First-principles data

crystal; symmetry; functional; result
MoCuBeB2; I-4m2; DFT-r2SCAN; magnetic moment 0.00 μB/atom
BiAsSe3; R3m; r2SCAN, of the electrons alone, at long wavelengths; "birefringence magnitude 1.260; refr. index 4.597"
CsAs4O6Cl; P6/mmm; G0W0 with the Bethe-Salpeter equation (from r2SCAN); "lowest direct exciton energy (G0W0+BSE) 5.14 eV; calculated excitonic binding energy entering the optical bandgap 0.82 eV"
Cu2TiAl; Fm-3m; r2SCAN, from the Fermi surface; average plasma frequency 4.88 eV